Computed values

| Compound | Case | Functional | Remark | C_Q (e²qQ/h) of ¹⁷O [MHz] |
|---|---|---|---|---|
| a-In–Ga–Zn–O with cation ratio In:Ga:Zn = 5:1:6 | O atom (bonded to 3 In and 1 Zn; 2.77 Å from the defect) at interstitial H (charge -1; as H on metal; nearest metals Zn at 1.6 Å, In at 2.0 Å, Zn at 2.4 Å, Zn at 2.6 Å and Zn at 3.2 Å) | HSE06 on r2SCAN geometries | such values missed their lab check; a learned potential made the glass; usually not the lowest form at this charge; includes a lasting rearrangement of the glass | 3.05 |